Calculated properties

compound  symmetry  system  theory  energy separation between the manganese acceptor level and the closer band edge [eV]
orthorhombic Zn2AlO2N  Cmc21  Mn_Al center  derived from HSE06, and from the study of a defect (r2SCAN, against HSE06's band edges)  0.13